Computed values

Q: What does ωB97M-V/SMD//B3LYP-D4 give for aqueous-phase Si–H bond breaking induced by OH⁻ in the Si(GeH3)2F–H cluster representing SiGe (3 further explicit waters, etchant at 1 mol/L, associative path) (remark: this method missed its lab check; the change with temperature is unreliable)?
A: The Gibbs energy barrier at 80 °C (largest rise from the reactants or any minimum reached first) is 63.4 kJ/mol and the log10 of the Eyring rate per bond in s⁻¹ (80 °C, 1 mol/L of etchant) is 3.5.

Task: estimate the ωB97M-V/SMD//B3LYP-D4 result for Si–Si bond cleavage by aqueous HF2⁻ at the (111)-like SiF-Si corner site of the H-terminated Si10 cage cluster (3 further explicit waters, etchant at 1 mol/L, associative path) (remark: this method missed its lab check; the change with temperature is unreliable).
Answer: Gibbs energy barrier at 80 °C (largest rise from the reactants or any minimum reached first) 94.7 kJ/mol and log10 of the Eyring rate per bond in s⁻¹ (80 °C, 1 mol/L of etchant) -1.1

Task: estimate the ωB97M-V/SMD//B3LYP-D4 result for the aqueous cleavage of the In-O bond of [In(OH)3-OSi(OH)3]⁻ (a cluster model of a silicate of In) by acid hydrolysis with H3O⁺ (3 further explicit waters, etchant at 1 mol/L, hydrolysis) (remark: this method missed its lab check; the change with temperature is unreliable; the metal has fewer neighbors than in many solids, so may react far more easily than its film; the metal may hold too few waters; ωB97M-V's barriers on metals are below measured ones; forms with a further bridge, which can be much lower, were left out).
Answer: Gibbs energy barrier at 80 °C (largest rise from the reactants or any minimum reached first) 40.0 kJ/mol, log10 of the Eyring rate per bond in s⁻¹ (80 °C, 1 mol/L of etchant) 6.9, Gibbs energy barrier at 160 °C (largest rise from the reactants or any minimum reached first) 41.8 kJ/mol and log10 of the Eyring rate per bond in s⁻¹ (160 °C, 1 mol/L of etchant) 7.9

Q: What does ωB97M-V/SMD//B3LYP-D4 give for the aqueous cleavage of the Ge-O bond of GeH2(GeH3)-OH (a cluster model of germanium) by H2O2 (keeping its O-O bond) (3 further explicit waters, etchant at 1 mol/L, associative path) (remark: this method missed its lab check; the change with temperature is unreliable)?
A: The Gibbs energy barrier at 80 °C (largest rise from the reactants or any minimum reached first) is 109.5 kJ/mol and the log10 of the Eyring rate per bond in s⁻¹ (80 °C, 1 mol/L of etchant) is -3.3.

Task: estimate the ωB97M-V/SMD//B3LYP-D4 result for the aqueous cleavage of the Si-O bond of Si(CH=CH2)(OH)2-OSiH3 (a cluster model of a low-k film or a silane's monolayer) by F⁻ (3 further explicit waters, etchant at 1 mol/L, associative path) (remark: this method missed its lab check; the change with temperature is unreliable).
Answer: Gibbs energy barrier at 80 °C (largest rise from the reactants or any minimum reached first) 72.0 kJ/mol and log10 of the Eyring rate per bond in s⁻¹ (80 °C, 1 mol/L of etchant) 2.2

Task: estimate the ωB97M-V/SMD//B3LYP-D4 result for the aqueous-phase hydrolysis of the Al-Sb linkage by water in the Al(OH)2(H2O)-SbH2 cluster representing AlSb (3 further explicit waters, in pure water, hydrolysis) (remark: this method missed its lab check; the change with temperature is unreliable; the metal has fewer neighbors than in many solids, so may react far more easily than its film; the metal may hold too few waters; ωB97M-V's barriers on metals are below measured ones).
Answer: Gibbs energy barrier at 80 °C (largest rise from the reactants or any minimum reached first) 20.7 kJ/mol, log10 of the Eyring rate per bond in s⁻¹ (80 °C, in pure water) 9.8, Gibbs energy barrier at 160 °C (largest rise from the reactants or any minimum reached first) 35.2 kJ/mol and log10 of the Eyring rate per bond in s⁻¹ (160 °C, in pure water) 8.7

Q: What does ωB97M-V/SMD//B3LYP-D4 give for H3O⁺-mediated hydrolysis of the Si–C bond of the SiC or SiCO model cluster Si(CH2SiH3)2(OH)-CH2SiH3 in water (3 further explicit waters, etchant at 1 mol/L, dissociative path) (remark: this method missed its lab check; the change with temperature is unreliable; probably too high, as the hydronium must stay beside the bond)?
A: The Gibbs energy barrier at 80 °C (largest rise from the reactants or any minimum reached first) is 167.4 kJ/mol, the log10 of the Eyring rate per bond in s⁻¹ (80 °C, 1 mol/L of etchant) is -11.9, the Gibbs energy barrier at 160 °C (largest rise from the reactants or any minimum reached first) is 183.2 kJ/mol and the log10 of the Eyring rate per bond in s⁻¹ (160 °C, 1 mol/L of etchant) is -9.1.

Task: estimate the ωB97M-V/SMD//B3LYP-D4 result for aqueous-phase Si–C bond cleavage by H2O in Si(OH)3-C(SiH3)3 (SiC or SiCO cluster model) (3 further explicit waters, in pure water, direct path with no adduct) (remark: this method missed its lab check; the change with temperature is unreliable).
Answer: Gibbs energy barrier at 80 °C (largest rise from the reactants or any minimum reached first) 136.2 kJ/mol, log10 of the Eyring rate per bond in s⁻¹ (80 °C, in pure water) -7.3, Gibbs energy barrier at 160 °C (largest rise from the reactants or any minimum reached first) 150.7 kJ/mol and log10 of the Eyring rate per bond in s⁻¹ (160 °C, in pure water) -5.2

Q: What does ωB97M-V/SMD//B3LYP-D4 give for the oxidation of the Ge–S bond in the GeS2 cluster model GeH2(OH)-SGeH3 by H2O2 in aqueous solution (3 further explicit waters, etchant at 1 mol/L, multistep oxidation) (remark: this method missed its lab check; the change with temperature is unreliable; leaves out a competing branch in which the oxidant splits; B3LYP-D4 and ωB97M-V disagree, so the saddle may be misplaced; probably too high, as this functional overestimates saddles with a long O-O bond)?
A: The Gibbs energy barrier at 80 °C (largest rise from the reactants or any minimum reached first) is 175.7 kJ/mol and the log10 of the Eyring rate per bond in s⁻¹ (80 °C, 1 mol/L of etchant) is -13.1.

Task: estimate the ωB97M-V/SMD//B3LYP-D4 result for HF-induced splitting of Si(OSiH3)(OH)2-OSiH3 (SiO2 model cluster) at its Si–O bond with H3O⁺ as co-reactant under aqueous conditions (3 further explicit waters, etchant at 1 mol/L, its parts already together, associative path) (remark: this method missed its lab check; the change with temperature is unreliable).
Answer: Gibbs energy barrier at 80 °C (largest rise from the reactants or any minimum reached first) 80.0 kJ/mol and log10 of the Eyring rate per bond in s⁻¹ (80 °C, 1 mol/L of preassociated etchant) 1.0

Q: What does ωB97M-V/SMD//B3LYP-D4 give for the Si–Si bond-breaking reaction of F⁻ with Si(GeH3)2(OH)-SiH3, a cluster model for SiGe, in water (3 further explicit waters, etchant at 1 mol/L, associative path) (remark: this method missed its lab check; the change with temperature is unreliable)?
A: The Gibbs energy barrier at 80 °C (largest rise from the reactants or any minimum reached first) is 77.4 kJ/mol and the log10 of the Eyring rate per bond in s⁻¹ (80 °C, 1 mol/L of etchant) is 1.4.

Task: estimate the ωB97M-V/SMD//B3LYP-D4 result for the reaction of the OH⁻ anion with Si(OH)3–OSi(OH)3 (model compound for SiO2) that cleaves the Si–O linkage in water (1 further explicit water, etchant at 1 mol/L, associative path) (remark: this method missed its lab check; the change with temperature is unreliable; with so few waters the separated reactants lie too high, so the etchant seems too reactive).
Answer: Gibbs energy barrier at 80 °C (largest rise from the reactants or any minimum reached first) 52.8 kJ/mol and log10 of the Eyring rate per bond in s⁻¹ (80 °C, 1 mol/L of etchant) 5.1